Simulation summary

We ran GFN1-xTB (tight binding) on Zr2S3 (space group C2/m) ([100] axis strained uniaxially by -1.5%) and found that its computed band-gap energy is 0.00 eV.